According to optB86b-vdW, a (010)-oriented Al₂GaP₂Sb surface (Cm) (film 6.0 angstroms in thickness) has an electron affinity of 5.07 eV. At the DFT (r2SCAN) level, neutral V(Zn) (site 1 of 5) in Zn₁₅Rh (P312) (cell size N_atoms = 48) shows a density of states within about 0.4 eV of the Fermi level of 0.240 states/eV per atom. According to DFT (r2SCAN), MnY₂S₄ (Cmc2₁) (remark: not the ground state) has a lattice constant a of 3.788 Å, a lattice constant b of 12.41 Å and a lattice constant c of 12.84 Å. According to hybrid DFT (HSE06), a (101)-oriented Ti₅Sb₃ surface (I4/mcm) (film 12.0 angstroms in thickness) has a calculated band gap of 0.00 eV. At the DFT (LDA) level, Bi₂In₃SbS₆ (Cm) shows a volume of 24.7 Å³/atom. At the DFT (PBEsol) level, a (11-20)-oriented NiPtCoFe surface (R3m) (film 3.9 angstroms in thickness) shows a net magnetic moment of 1.47 μB/atom. At the DFT (PBEsol) level, Sn(Al) (8-fold site) in Al₄Co₂Sc₃ (P-6) (substitution level 1/12) shows a density of states within about 0.4 eV of the Fermi level of 0.562 states/eV per atom, a net spin moment of the cell of 0.000 μB and a largest spin moment on one atom of 0.000 μB. According to DFT (PBEsol), PtK₂Se₂ (C2/m) (remark: doubtful) has a mean electron effective mass of 0.48 m_e. At the rMS-RPBEl level, Fe substituting for Si (6-fold site) in Pt2Si3 (P63/mmc) (4.17% Fe) shows a density of states within about 0.4 eV of the Fermi level of 0.279 states/eV per atom, a spin polarisation near the Fermi level of 1.03 %, a net spin moment of the cell of 3.284 μB and a largest spin moment on one atom of 3.143 μB. According to HISS, a (010)-oriented Ag₂Au₆Ge surface (Cmmm) (film 14.1 angstroms in thickness) has a calculated band gap of 0.00 eV. According to DFT (PBEsol), Mo(In) in InP (substitution level 1/16) (remark: doubtful: a missing or small moment may come from starting with too little spin, or none) has a net spin moment of the cell of 1 μB and a largest spin moment on one atom of 0.519 μB. According to DFT (r2SCAN), a (110)-oriented HfSc₂Mg surface (P4/mmm) (film 4.5 angstroms in thickness) has a density of states within about 0.2 eV of the Fermi level of 1.165 states/eV per atom. According to OFR2, neutral V(Ra) in RaHN (I4mm) (relative to the pure elements, supercell of 24 atoms) (remark: doubtful: it includes the strain energy of another functional's geometry) has a formation energy of 3.84 eV. At the DFT (r2SCAN) level, neutral V(In) (site 3 of 4) in In₉La₂Ca (P4/mmm) (cell size N_atoms = 24) shows a density of states within about 0.4 eV of the Fermi level of 0.486 states/eV per atom. At the HSE06+D3(BJ) level, Te(Se) (site 3 of 4) in ReWNb₂Se₈ (Pmm2) (substitution level 1/16) shows a spin polarisation near the Fermi level of -23.59 %. At the SevenNet-l3i5 (machine-learned potential) level, ReMnCr₂Sc₄C₂Si₄ (P1) shows a highest zone-centre vibration of the computed cell of 900.5 cm⁻¹ and an energy of mixing from Sc2CrMnCSi2 and Sc2CrReCSi2 in the Cm structure of 3.648 meV/atom. According to r²SCAN+D3(BJ)-ATM, neutral V(Zn) (site 5 of 5) in Zn₅CdSSe₅ (Cm) (cell size N_atoms = 36) (remark: doubtful: the moment doesn't fit the electron count, so bands are partly filled on this k-mesh) has a net spin moment of the cell of 1 μB and a largest spin moment on one atom of 0.171 μB. At the HSE12 level, Al9Ni4Pt2 (R3) shows a volume of 14.3 Å³/atom. According to DFT (LDA), a (110)-oriented SnGa₂Te surface (I-42d) (film 13.1 angstroms in thickness) has an ionization energy of 4.59 eV. At the r²SCAN0 level, GaAlZnSe₂S₂ (P222) (remark: doubtful: it includes the strain energy of another functional's geometry) shows an energy of mixing from ZnGa2Se2S2 and ZnAl2Se2S2 in the P-42m structure of 1.092 meV/atom. At the DFT (PBEsol) level, the (100) surface of Nb2Ir2In (P4/mbm) (11.5 Å film) shows a density of states within about 0.2 eV of the Fermi level of 0.804 states/eV per atom. According to DFT (PBEsol), the (0001) surface of Ru3Co2Ni2 (R-3m) (14.3 Å film) has a work function of 4.91 eV. At the DFT (r2SCAN) level, Bi₃Zr₄ (I-43d) shows a density of states within about 0.4 eV of the Fermi level of 0.748 states/eV per atom. According to DFT (PBEsol), a (110)-oriented Sc₆As₂S surface (C2/m) (film 14.1 angstroms in thickness) has a work function of 3.41 eV.